Calculated properties

Crystal  System  Method  Remark  Transition level above valence band of orthorhombic HfO2 (0/-1) [eV]  Transition level above valence band of orthorhombic HfO2 (-1/-2) [eV]
an O vacancy near the interface of orthorhombic HfO2(100) on amorphous Al2O3  5.8 Å into the orthorhombic HfO2 from interface 2, at a site bonded to 3 Hf  TASK  one site in one model; a metastable level in HSE06; the same calculation in HSE06 missed its lab check  5.05  5.00